{"formula": "wurtzite HgSe", "sg": "P63mc", "case": "(11-20) surface, 10.9 Å film", "xc": "r2SCAN", "remark": "doubtful: it includes the strain energy of another functional's geometry", "surface formation energy [J/m^2]": 0.15}
{"formula": "Pb4Se3S", "sg": "Pm-3m", "xc": "PBE", "shear modulus (VRH average) [GPa]": 27.06, "Hill Young's modulus EH [GPa]": 68.24, "ΔE_mix vs. Fm-3m PbSe and Fm-3m PbS [meV per atom]": 9.261, "Poisson's ratio (Voigt–Reuss–Hill average)": 0.261, "polycrystalline longitudinal sound velocity [km s⁻¹]": 3.286, "transverse sound velocity vt of the polycrystalline aggregate [km s⁻¹]": 1.868}
{"formula": "NiB", "sg": "Cmcm", "case": "(001) surface, 7.4 Å film", "xc": "r2SCAN", "electronic DOS in a window of about ±0.2 eV centered on the Fermi energy [states/eV per atom]": 0.301}
{"formula": "WSiC2", "sg": "P3m1", "xc": "PW91", "remark": "doubtful: it includes the strain energy of another functional's geometry", "E_f [eV atom⁻¹]": 0.20}
{"formula": "Zn3SSe2", "sg": "P3m1", "case": "Se-site Br (site 1 of 2), 1/8 substitution", "xc": "PBE", "calculated widest band gap in the vicinity of the Fermi level [eV]": 1.191, "calculated energy separation between the highest filled and lowest empty states [eV]": 0.000}
{"formula": "SnSiTe", "sg": "P4/nmm", "case": "Te-site Se, 1/8 substitution", "xc": "r²SCAN+rVV10", "substitution energy E_sub [eV]": -0.42}
{"formula": "TiW2VO8", "sg": "Cm", "xc": "HSE06", "magnetic moment [μB/atom]": 0.12}
{"formula": "elpasolite Rb2KGaF6", "sg": "Fm-3m", "case": "Tl substituting for K, 1 in 4", "xc": "PBE", "lattice parameter a [angstrom]": 9.033, "average nearest-neighbor distance at the 6-coordinate dopant site [angstrom]": 2.601, "ΔV_atom/V_atom [%]": 1.991}
{"formula": "Ba2Ag2CS", "sg": "P-6m2", "case": "C-site P, 1/4 substitution", "xc": "PET-MAD-S 1.6 (machine-learned potential)", "substitution energy E_sub [eV]": -4.70}
{"formula": "ordered Hf0.5Zr0.5Si", "sg": "P21/m", "xc": "PET-OMat-S (machine-learned potential)", "mean atomic volume [Å^3/atom]": 17.4}
{"formula": "ordered GaAs0.875Sb0.125", "sg": "Cm", "case": "Ga-site Zn (site 4 of 8), 1/24 substitution", "xc": "PBEsol", "lattice parameter a [angstrom]": 7.010, "lattice parameter b [angstrom]": 4.048, "lattice constant c [angstrom]": 26.71, "average nearest-neighbor distance at the 4-coordinate dopant site [angstrom]": 2.438, "ΔV_atom/V_atom [%]": -0.567}
{"formula": "SbGaSe2Te", "sg": "C2/m", "xc": "LDA", "remark": "doubtful: it includes the strain energy of another functional's geometry", "E_f [eV atom⁻¹]": -0.21}
{"formula": "TiMoN2O2", "sg": "C2/m", "case": "(001)-oriented surface, 12.6-Å-thick slab", "xc": "optB88-vdW", "E_vac − E_CBM [eV]": 5.19}
{"formula": "ordered In0.5Ga0.25Al0.25As0.75P0.25", "sg": "Cm", "xc": "PBEsol", "separation of the closest pair of atoms [angstrom]": 2.363}
{"formula": "Sn2CGe", "sg": "P3m1", "case": "(11-20)-oriented surface, 3.9-Å-thick slab", "xc": "PBE", "E_vac − E_CBM [eV]": 4.09}
{"formula": "LiBO2", "sg": "I-42d", "case": "B-site Si, 1/8 substitution", "xc": "PBEsol", "lattice parameter a [angstrom]": 4.252, "lattice constant c [angstrom]": 6.758, "average nearest-neighbor distance at the 4-coordinate dopant site [angstrom]": 1.724, "ΔV_atom/V_atom [%]": 6.428}
{"formula": "GeS", "case": "neutral antisite S on the Ge sublattice in a sheet, periodic cell with 32 atoms", "xc": "PBE", "remark": "doubtful", "E_vac − E_CBM [eV]": 3.50}
{"formula": "WTaS2Se2", "sg": "P-6m2", "case": "In substituting for Ta, 1 in 4", "xc": "LDA", "remark": "doubtful: it includes the strain energy of another functional's geometry", "substitution energy E_sub [eV]": 4.22}
{"formula": "La2YScO6", "sg": "R3", "xc": "SevenNet-l3i5+D3(BJ) (machine-learned potential)", "mean atomic volume [Å^3/atom]": 14.6}
{"formula": "wurtzite GaP", "sg": "P63mc", "case": "(11-20)-oriented surface, 11.6-Å-thick slab", "xc": "revPBE", "E_vac − E_CBM [eV]": 3.79, "experimental value": "GaP (zincblende, F-43m): electron affinity = 3.8 eV (298 K)"}
{"formula": "ordered K0.4Na0.6Cl", "sg": "I4/mmm", "xc": "r2SCAN", "mean atomic volume [Å^3/atom]": 26.1}
{"formula": "ε-InSe", "sg": "P-6m2", "case": "two-dimensional crystal, 1-layer-thick film", "xc": "optB88-vdW", "conduction-band effective mass [mₑ]": 0.18}
{"formula": "Si4Ge3C", "sg": "P-43m", "case": "Si-site Al, 12.5% Al doping", "xc": "GFN1-xTB (tight binding)", "electronic DOS in a window of about ±0.4 eV centered on the Fermi energy [states/eV per atom]": 0.299}
{"formula": "KZn2Ga2", "sg": "P4/nmm", "xc": "PBE", "lattice parameter a [angstrom]": 4.440, "lattice constant c [angstrom]": 11.22, "crystallographic density Dx [g/cm3]": 4.643, "average distance from each atom to its closest neighbor [angstrom]": 2.810, "separation of the closest pair of atoms [angstrom]": 2.647}